First-principles data

| compound | space group | theory | result |
|---|---|---|---|
| SrPdGa$_{3}$ | I4mm | r²SCAN | ε′(633 nm) -18; dielectric loss factor ε″ at 633 nm wavelength 14 |
| Sc$_{2}$Cu$_{3}$Si | P6$_{3}$/mmc | r²SCAN | reflectance (λ = 450 nm) 53 %; reflectance (λ = 550 nm) 51 %; reflectance (λ = 633 nm) 55 %; reflectance (λ = 650 nm) 54 % |